Ti at the Σ7 (321)[-111] symmetric tilt grain boundary in fcc Rh, one solute atom per 0.81 nm²
functional: RPBE
remark: the same calculation in r2SCAN missed its lab check
segregation energy at the preferred site with respect to the substitutional position in bulk Rh (negative = exothermic): -0.03 eV